Pt3Ni2Cd in No. 123 | PET-OMat-S (machine-learned potential) | B0 184 GPa
Cd2SnSiSb4 in No. 121 | GGA-PBEsol | atomic volume 32.0 A^3/atom
cesium hexafluoroarsenate in No. 166 | WC | lowest ω_opt(Γ) (< 0 if imaginary) 36.02 1/cm
Ca2PbBr6 in C2/m, +2.4% biaxial strain in the (001) plane, other dimensions held | rVV10 (remark: without LO-TO splitting) | maximum zone-center phonon frequency (no LO-TO splitting) 214 1/cm